Calculated properties

| Formula | Space group | Functional | Calculated band gap E_g [eV] |
|---|---|---|---|
| Sc₂SSeTe | Pm, #6 | HSE06+D3(BJ) | 1.0 |